DFT-r2SCAN run on Ba4Pt11In (space group R-3m) finished: calculated band gap Eg = 0.00 eV
DFT-r2SCAN run on Ca8Mg2NiPt (space group Imm2) finished: K0 = 30 GPa